{"formula": "KAgSbCl6", "sg": "No. 5", "xc": "r2SCAN", "remark": "without LO-TO splitting", "highest Γ-point phonon frequency [1/cm]": 267}
{"formula": "Au2Ag3", "sg": "No. 139", "case": "pressurized to 3 GPa", "xc": "PET-OMat-S (machine-learned potential)", "remark": "without LO-TO splitting", "highest Γ-point phonon frequency [1/cm]": 149}
{"formula": "BaLiSn", "sg": "No. 194", "xc": "MACE-MPA-0 (machine-learned potential)", "remark": "without LO-TO splitting", "highest Γ-point phonon frequency [1/cm]": 257}
{"formula": "MgCdPbZnSe4", "sg": "No. 82", "case": "uniaxially strained by +2% along [110], zero transverse strain", "xc": "r2SCAN", "remark": "without LO-TO splitting", "highest Γ-point phonon frequency [1/cm]": 259}